{"compound": "magnesium nickel arsenide MgNi4As2", "space_group": "P4_2/mnm", "system": "point defect C_i", "method": "r2SCAN", "C binding energy (one added atom) [eV]": -1.93, "volume occupied by a single inserted C atom [Å3]": 12.9, "net cell magnetic moment change ΔM for one added C atom [μ_B]": 0.00}
{"compound": "Ni2Si", "space_group": "Pnma", "system": "interstitial C", "method": "r2SCAN", "C binding energy (one added atom) [eV]": -2.76, "volume occupied by a single inserted C atom [Å3]": 8.8, "net cell magnetic moment change ΔM for one added C atom [μ_B]": 0.00}
{"compound": "palladium zinc arsenide Pd38Zn6As", "space_group": "Amm2", "system": "point defect C_i", "method": "LDA", "C binding energy (one added atom) [eV]": 0.17, "volume occupied by a single inserted C atom [Å3]": 6.7, "net cell magnetic moment change ΔM for one added C atom [μ_B]": 0.00}
{"compound": "intermetallic HfNi4Ag", "space_group": "F-43m", "system": "point defect C_i", "method": "r2SCAN", "C binding energy (one added atom) [eV]": -2.21, "volume occupied by a single inserted C atom [Å3]": 10.1, "net cell magnetic moment change ΔM for one added C atom [μ_B]": 0.00}
{"compound": "Ni4Zn2GaGe", "space_group": "P4/mmm", "system": "interstitial C", "method": "r2SCAN", "C binding energy (one added atom) [eV]": -2.32, "volume occupied by a single inserted C atom [Å3]": 11.0, "net cell magnetic moment change ΔM for one added C atom [μ_B]": 0.00}